{"formula": "Li2MgGeO4", "sg": "P4122", "xc": "r2SCAN, of the electrons alone, at long wavelengths", "refractive index": 1.811, "optical birefringence": 0.021}
{"formula": "SrSnO3", "sg": "Imma", "xc": "r2SCAN, of the electrons alone, at long wavelengths", "refractive index": 1.992, "optical birefringence": 0.018}
{"formula": "Hf3GeO8", "sg": "P1", "xc": "r2SCAN, of the electrons alone, at long wavelengths", "refractive index": 2.110, "optical birefringence": 0.080}
{"formula": "matlockite-type SrClF", "sg": "P4/nmm", "xc": "r2SCAN, of the electrons alone, at long wavelengths", "refractive index": 1.661, "optical birefringence": 0.018, "observed": "refractive index = 1.651 (at 589 nm, middle principal value)"}
{"formula": "Cs2LaI3Br2", "sg": "Cmcm", "xc": "r2SCAN, of the electrons alone, at long wavelengths", "refractive index": 1.871, "optical birefringence": 0.120}
{"formula": "Ca2AlVO6", "sg": "C2/m", "xc": "r2SCAN, of the electrons alone, at long wavelengths", "refractive index": 2.378, "optical birefringence": 0.011}
{"formula": "marcasite-type FeP2", "sg": "Pnnm", "xc": "r2SCAN, of the electrons alone", "refractive index": 4.285, "optical birefringence": 0.366}
{"formula": "Li3AlF6", "sg": "C2", "xc": "PBEsol, of the electrons alone, at long wavelengths", "refractive index": 1.411, "optical birefringence": 0.009, "observed": "Li3AlF6 (Pna21): refractive index = 1.3714"}
{"formula": "Li2SrTa2O7", "sg": "I4/mmm", "xc": "r2SCAN, of the electrons alone, at long wavelengths", "refractive index": 2.059, "optical birefringence": 0.079}
{"formula": "SrIF", "sg": "P4/nmm", "xc": "r2SCAN, of the electrons alone, at long wavelengths", "refractive index": 1.798, "optical birefringence": 0.093}
{"formula": "ordered Hf0.5Zr0.5O2", "sg": "I-4m2", "xc": "r2SCAN, of the electrons alone, at long wavelengths", "refractive index": 1.999, "optical birefringence": 0.027}
{"formula": "LiSc(CN2)2", "sg": "C2/m", "xc": "r2SCAN, of the electrons alone, at long wavelengths", "refractive index": 2.032, "optical birefringence": 0.769}
{"formula": "elpasolite (K2NaAlF6)", "xc": "r2SCAN, of the electrons alone, at long wavelengths", "refractive index": 1.395, "optical birefringence": 0.000, "observed": "refractive index = 1.376 (elpasolite, at 589 nm)"}
{"formula": "PbCdS2", "sg": "R-3m", "xc": "PBEsol, of the electrons alone, at long wavelengths", "refractive index": 3.582, "optical birefringence": 0.171}
{"formula": "LuAgS2", "sg": "I41md", "xc": "r2SCAN, of the electrons alone", "refractive index": 2.641, "optical birefringence": 0.132}
{"formula": "Na2TiO3", "sg": "C2/m", "xc": "r2SCAN, of the electrons alone, at long wavelengths", "refractive index": 1.896, "optical birefringence": 0.361}
{"formula": "Pb3O4", "sg": "Pbam", "xc": "r2SCAN, of the electrons alone, at long wavelengths", "refractive index": 2.431, "optical birefringence": 0.189, "observed": "Pb3O4 (minium): refractive index = 2.42 (at 589 nm, single value); Pb3O4 (tetragonal, P42/mbc): size of the birefringence = 0.01 (at 589 nm)"}
{"formula": "NaSnP", "sg": "P63mc", "xc": "r2SCAN, of the electrons alone, at long wavelengths", "refractive index": 2.995, "optical birefringence": 0.603}
{"formula": "TeSeO4", "sg": "P21", "xc": "HSE06+D3, of the electrons alone, at long wavelengths", "refractive index": 2.109, "optical birefringence": 0.180}
{"formula": "DyB3O6", "sg": "C2", "xc": "r2SCAN, of the electrons alone, at long wavelengths", "refractive index": 1.644, "optical birefringence": 0.125}
{"formula": "Pb3TiO6", "sg": "P4bm", "xc": "PBEsol, of the electrons alone, at long wavelengths", "refractive index": 2.549, "optical birefringence": 0.106}
{"formula": "Si2O(PO4)2", "sg": "P-1", "xc": "r2SCAN, of the electrons alone, at long wavelengths", "refractive index": 1.626, "optical birefringence": 0.041}
{"formula": "low-cristobalite AlPO4", "sg": "C2221", "xc": "r2SCAN, of the electrons alone, at long wavelengths", "refractive index": 1.466, "optical birefringence": 0.003, "observed": "AlPO4 (berlinite, P3121): refractive index = 1.524 (at 589 nm)"}
{"formula": "beta-Na2ThF6", "xc": "r2SCAN, of the electrons alone, at long wavelengths", "refractive index": 1.512, "optical birefringence": 0.047}